Computed values

Calculations on Ru replacing Co at the coincident-site interface formed by Si-terminated CoSi2(111) and Ta-terminated WC-type TaN(0001) (preferred site, area per solute 0.86 nm², surface cell ratio 7:12, relative rotation 10.9°, residual TaN strain -2.2% / -2.2%) with r2SCAN (remark: an idealized interface, with no sites tried inside the TaN) yield a shortest Ru-Si distance from the solute of 2.32 Å, a shortest Ru-Ta distance from the solute of 2.75 Å, a Bader charge of the Ru solute of -1.28 e and a Voronoi volume of the Ru solute of 13.6 Å³.